Q: What does r²SCAN+rVV10 give for Mo5Si3(100) (I4/mcm) grown on SiO2(001) (I-42d)?
A: The interface dipole Δ is -1.01 eV.

Task: estimate the r²SCAN+rVV10 result for PdS2/ZrSe2 bilayer.
Answer: interface dipole Δ -0.072 eV

Task: estimate the r²SCAN+rVV10 result for Sb2Te3/BiBrTe bilayer.
Answer: interface dipole Δ 0.005 eV

Task: estimate the r²SCAN+rVV10 result for NbP(001) (I41md) grown on Cu3NbS4(100) (P-43m).
Answer: interface dipole Δ -0.64 eV

Task: estimate the r²SCAN+rVV10 result for InSb(111)A (F-43m) grown on HfO2(111) (Fm-3m).
Answer: interface dipole Δ 0.70 eV

Task: estimate the r²SCAN+rVV10 result for Zr3GeO8(101) (I-42m) grown on ScPdSb(110) (F-43m).
Answer: interface dipole Δ -0.85 eV

Task: estimate the r²SCAN+rVV10 result for RuAl(110) (Pm-3m) grown on SiO2(01-11) (P3221).
Answer: interface dipole Δ 0.04 eV

Q: What does r²SCAN+rVV10 give for Fd-3m Si(110) on I-42d CuAlS2(110), fit 2?
A: The interface dipole Δ is 0.29 eV.